According to r²SCAN+D3(BJ)-ATM, the (11-20) surface of LiNbO2 (space group P63/mmc) (5.7 Å film) has an ionization potential of 2.8 eV.